Compound	Space group	System	Method	Result
TiPtAu	P4/nmm	-	AM05	cell volume per atom 15.8 A^3/atom
NaCl-type YS	-	-	DFT-LDA	N(E) within ~0.4 eV of EF 0.408 states/eV per atom
B₃N₂P	I4̄m2	pressurized to 12 GPa	DFT-LDA	cell volume per atom 7.2 A^3/atom
In2B2AsP3	P3m1	-	rSCAN	N(E) within ~0.2 eV of EF 0.288 states/eV per atom